Computed values

DFT-PBEsol gives Rb3TaSe3Te (#36) a formation energy of -0.99 eV/atom. r2SCAN+D3(BJ) predicts that a sheet of LiCN4H2O (P-1) (1 layer) has a cleavage energy of 0.70 J/m2. HSE12s gives La4BiP2Te (#10) a volume of 31.1 Å³/atom. SOGGA11 predicts that Pd at the Cu position (PdCu) in Sc4IrCu2Al (#166) (sublattice concentration 1/8) has a density of states within about 0.4 eV of the Fermi level of 0.605 states/eV per atom. DFT-HSE06 gives the (11-20) face of KScSe2 (#166) (7.9 Å thick) an ionization potential of 5.14 eV. SCAN+rVV10 predicts that K2HgCl4 (#12) (remark: doubtful) has a hole mass (harmonic mean over directions) of 1.737 m_e. DFT-r2SCAN gives the (100) face of La2PdO2 (#139) (5.9 Å thick) a surface energy of 1.01 J/m2. DFT-r2SCAN gives the (010) surface of MnNi3Ga (C2/c) (12.9 Å film) a density of states within about 0.2 eV of the Fermi level of 0.626 states/eV per atom, a spin polarisation near the Fermi level of -28.61 % and a largest spin moment on one atom of 3.609 μB. DFT-PBEsol gives the (010) face of LiSbS (#11) (10.9 Å thick) a work function of 4.27 eV. r2SCAN-L gives a slab model of the (110) surface of Co2ZnSi (ca. 11 Å thick, in the ordered crystal's own setting) a density of states within about 0.2 eV of the Fermi level of 0.716 states/eV per atom. DFT (LDA) gives Mg4IrRh3 (#166) a density of states within about 0.4 eV of the Fermi level of 0.819 states/eV per atom. SevenNet-l3i5 (machine-learned potential) gives ordered Nb4B2SnSe0.5S0.5 (#44) a shear modulus (Hill average) of 46.49 GPa, a Young's modulus (Hill average) of 122.3 GPa, a highest zone-centre vibration of the computed cell of 577.1 cm⁻¹, an energy of mixing from Nb4B2SnS and Nb4B2SnSe in the P-6m2 structure of 5.367 meV/atom, a Poisson's ratio (Hill average) of 0.315 and a longitudinal speed of sound in a polycrystal of 4.804 km/s. PBEsol+DMFT predicts that Zn at the Fe position (ZnFe) in L10 iron platinum (#123) (dopant: Zn, 12.5%) has a largest lasting moment of a d shell in the paramagnet of 2.730 μB and a largest instantaneous moment of a d shell of 2.914 μB. DFT-HSE06 predicts that yttrium orthophosphate (YPO4) (#180) has a lattice constant a of 5.716 Å, a lattice constant c of 12.92 Å, a density of 2.506 g/cm³, a mean distance to the nearest neighbour of 1.625 Å and a mean distance from P to its 4 nearest neighbours of 1.528 Å. Experimentally, YPO4 (xenotime (zircon type), I41/amd) has a density of 4.307 g/cm³ (299 K, X-ray density, X-ray diffraction). DFT (LDA) predicts that the (100) surface of Au (C2/m) (8.9 Å film) has a density of states within about 0.4 eV of the Fermi level of 0.286 states/eV per atom. r2SCAN+D3(BJ)-ATM predicts that the (100) face of RbKSc2As2O (#107) (8.7 Å thick) has a calculated band gap of 0.36 eV.